Computed values

HSE06 run on TiMoCN [P31m], on the lattice of HfMoCN finished: calculated Eg = 0.00 eV
HSE06+D3(BJ) run on BTe [R-3m] finished: calculated Eg = 2.11 eV
HSE12s+SOC run on Sn8SSe3Te4 [R-3m], cell parameters taken from Pb8SSe3Te4 (remark: doubtful: the gap is so narrow that the bands may be crossed or inverted) finished: calculated direct gap Eg,dir = 0.037 eV
HSE06 run on PdNi2Sn4 [R-3m], at 16 GPa finished: calculated Eg = 0.00 eV
PBEsol run on CaMg7O8 [P3m1] finished: static εr = 6.6
optB88-vdW run on LaAuZn2Ga [Imm2] finished: average DOS within approximately ±0.2 eV of the Fermi level = 0.615 states/eV per atom
HSEsol run on FrCsRhF5 [Pmmm] finished: electron band mass = 0.71 m0
HSE06 run on BaLaNO [R3m], +1.5% biaxial (10-10) strain at constant perpendicular cell length finished: calculated Eg = 2.06 eV